DFT results

monoclinic ZnTlLiF4 [No. 11]
functional: r2SCAN + spin-orbit coupling
valence-band spin-splitting energy: 0.00 meV
valence-band spin-splitting coefficient α: 0.00 eV Å
conduction-band spin splitting: 0.00 meV
linear spin-splitting coefficient of the conduction band: 0.00 eV Å

triclinic C9H9ClN2O2 [No. 2]
functional: r2SCAN + spin-orbit coupling
valence-band spin-splitting energy: 0.00 meV
valence-band spin-splitting coefficient α: 0.00 eV Å
conduction-band spin splitting: 0.00 meV
linear spin-splitting coefficient of the conduction band: 0.00 eV Å

orthorhombic calcium borohydride borate [No. 36]
functional: r2SCAN + spin-orbit coupling
valence-band spin-splitting energy: 0.00 meV
conduction-band spin splitting: 0.00 meV

monoclinic C16H12N8Zn [No. 15]
functional: r2SCAN + spin-orbit coupling
valence-band spin-splitting energy: 0.00 meV
valence-band spin-splitting coefficient α: 0.00 eV Å
conduction-band spin splitting: 0.00 meV
linear spin-splitting coefficient of the conduction band: 0.00 eV Å

PbZrO4 [I41md]
functional: r2SCAN + spin-orbit coupling
valence-band spin-splitting energy: 0.00 meV
conduction-band spin splitting: 0.00 meV
linear spin-splitting coefficient of the conduction band: 0.10 eV Å

triclinic C20H22Ag2F12O4S4 [No. 2]
functional: r2SCAN + spin-orbit coupling
valence-band spin-splitting energy: 0.00 meV
valence-band spin-splitting coefficient α: 0.00 eV Å
conduction-band spin splitting: 0.00 meV
linear spin-splitting coefficient of the conduction band: 0.00 eV Å

orthorhombic CdBaK2As2 [No. 26]
functional: r2SCAN + spin-orbit coupling
valence-band spin-splitting energy: 50 meV
valence-band spin-splitting coefficient α: 0.60 eV Å
conduction-band spin splitting: 0.00 meV
linear spin-splitting coefficient of the conduction band: 0.13 eV Å

tetragonal MgRbH2F [No. 123]
functional: r2SCAN + spin-orbit coupling
valence-band spin-splitting energy: 0.00 meV
valence-band spin-splitting coefficient α: 0.00 eV Å
conduction-band spin splitting: 0.00 meV
linear spin-splitting coefficient of the conduction band: 0.00 eV Å

triclinic C26H36N2O4 [No. 2]
functional: r2SCAN + spin-orbit coupling
valence-band spin-splitting energy: 0.00 meV
valence-band spin-splitting coefficient α: 0.00 eV Å
conduction-band spin splitting: 0.00 meV
linear spin-splitting coefficient of the conduction band: 0.00 eV Å

monoclinic trirubidium hydrogen diselenate [No. 15]
functional: r2SCAN + spin-orbit coupling
valence-band spin-splitting energy: 0.00 meV
valence-band spin-splitting coefficient α: 0.00 eV Å
conduction-band spin splitting: 0.00 meV
linear spin-splitting coefficient of the conduction band: 0.00 eV Å

C28H32N6 [P-1]
functional: r2SCAN + spin-orbit coupling
valence-band spin-splitting energy: 0.00 meV
valence-band spin-splitting coefficient α: 0.00 eV Å
conduction-band spin splitting: 0.00 meV
linear spin-splitting coefficient of the conduction band: 0.00 eV Å

monoclinic CaGeSe2 [No. 6]
functional: r2SCAN + spin-orbit coupling
valence-band spin-splitting energy: 82 meV
conduction-band spin splitting: 88 meV

monoclinic InKF3 [No. 12]
functional: r2SCAN + spin-orbit coupling
valence-band spin-splitting energy: 0.00 meV
valence-band spin-splitting coefficient α: 0.00 eV Å
conduction-band spin splitting: 0.00 meV
linear spin-splitting coefficient of the conduction band: 0.00 eV Å

LuCu2ScO2Se2 [P4mm]
functional: r2SCAN + spin-orbit coupling
valence-band spin-splitting energy: 0.00 meV
conduction-band spin splitting: 10 meV

rocksalt rubidium hydride
functional: r2SCAN + spin-orbit coupling
valence-band spin-splitting energy: 0.00 meV
valence-band spin-splitting coefficient α: 0.00 eV Å
conduction-band spin splitting: 0.00 meV
linear spin-splitting coefficient of the conduction band: 0.00 eV Å

triclinic BaCaZr8P12O48 [No. 2]
functional: r2SCAN + spin-orbit coupling
valence-band spin-splitting energy: 0.00 meV
valence-band spin-splitting coefficient α: 0.00 eV Å
conduction-band spin splitting: 0.00 meV
linear spin-splitting coefficient of the conduction band: 0.00 eV Å

monoclinic C10H12N4O [No. 13]
functional: r2SCAN + spin-orbit coupling
valence-band spin-splitting energy: 0.00 meV
valence-band spin-splitting coefficient α: 0.00 eV Å
conduction-band spin splitting: 0.00 meV
linear spin-splitting coefficient of the conduction band: 0.00 eV Å

monoclinic TiTl3Cl7 [No. 8]
functional: r2SCAN + spin-orbit coupling
valence-band spin-splitting energy: 5 meV
conduction-band spin splitting: 0.00 meV

monoclinic Bi2LaNa3S6 [No. 12]
functional: r2SCAN + spin-orbit coupling
valence-band spin-splitting energy: 0.00 meV
valence-band spin-splitting coefficient α: 0.00 eV Å
conduction-band spin splitting: 0.00 meV
linear spin-splitting coefficient of the conduction band: 0.00 eV Å

monoclinic C12H10N2 [No. 7]
functional: r2SCAN + spin-orbit coupling
valence-band spin-splitting energy: 0.00 meV
conduction-band spin splitting: 0.00 meV

MgHgSe2 [C2/m]
functional: r2SCAN + spin-orbit coupling
valence-band spin-splitting energy: 0.00 meV
valence-band spin-splitting coefficient α: 0.00 eV Å
conduction-band spin splitting: 0.00 meV
linear spin-splitting coefficient of the conduction band: 0.00 eV Å

monoclinic C15H14BrN3O4 [No. 4]
functional: r2SCAN + spin-orbit coupling
valence-band spin-splitting energy: 6 meV
conduction-band spin splitting: 0.00 meV

monoclinic Cr2BiCsO8 [No. 12]
functional: r2SCAN + spin-orbit coupling
valence-band spin-splitting energy: 0.00 meV
valence-band spin-splitting coefficient α: 0.00 eV Å
conduction-band spin splitting: 0.00 meV
linear spin-splitting coefficient of the conduction band: 0.00 eV Å

tetragonal Pd2LaF11 [No. 140]
functional: r2SCAN + spin-orbit coupling
valence-band spin-splitting energy: 0.00 meV
valence-band spin-splitting coefficient α: 0.00 eV Å
conduction-band spin splitting: 0.00 meV
linear spin-splitting coefficient of the conduction band: 0.00 eV Å

rhombohedral Sr2LiKCl6 [No. 146]
functional: r2SCAN + spin-orbit coupling
valence-band spin-splitting energy: 0.00 meV
conduction-band spin splitting: 0.00 meV

monoclinic C14H12O6S3 [No. 15]
functional: r2SCAN + spin-orbit coupling
valence-band spin-splitting energy: 0.00 meV
valence-band spin-splitting coefficient α: 0.00 eV Å
conduction-band spin splitting: 0.00 meV
linear spin-splitting coefficient of the conduction band: 0.00 eV Å

orthorhombic AlSr3As3 [No. 64]
functional: r2SCAN + spin-orbit coupling
valence-band spin-splitting energy: 0.00 meV
valence-band spin-splitting coefficient α: 0.00 eV Å
conduction-band spin splitting: 0.00 meV
linear spin-splitting coefficient of the conduction band: 0.00 eV Å

Ba2HgS5 [Pnma]
functional: r2SCAN + spin-orbit coupling
valence-band spin-splitting energy: 0.00 meV
valence-band spin-splitting coefficient α: 0.00 eV Å
conduction-band spin splitting: 0.00 meV
linear spin-splitting coefficient of the conduction band: 0.00 eV Å

triclinic C15H14N2OSe [No. 2]
functional: r2SCAN + spin-orbit coupling
valence-band spin-splitting energy: 0.00 meV
valence-band spin-splitting coefficient α: 0.00 eV Å
conduction-band spin splitting: 0.00 meV
linear spin-splitting coefficient of the conduction band: 0.00 eV Å

orthorhombic K5CuO5C [No. 39]
functional: r2SCAN + spin-orbit coupling
valence-band spin-splitting energy: 6 meV
conduction-band spin splitting: 0.00 meV

triclinic C18H20Ag2N8 [No. 2]
functional: r2SCAN + spin-orbit coupling
valence-band spin-splitting energy: 0.00 meV
valence-band spin-splitting coefficient α: 0.00 eV Å
conduction-band spin splitting: 0.00 meV
linear spin-splitting coefficient of the conduction band: 0.00 eV Å

monoclinic AlLiTeSe [No. 9]
functional: r2SCAN + spin-orbit coupling
valence-band spin-splitting energy: 8 meV
valence-band spin-splitting coefficient α: 0.16 eV Å
conduction-band spin splitting: 0.00 meV